DFT (PBEsol) predicts that Y2Mn2Ga2B (C2/m) (biaxially strained by -0.5% in the (100) plane) has a volume of 16 Å³ per atom.
DFT (PBEsol) gives Zn4Ga2N (I41/amd) a calculated bandgap of 0.0 eV.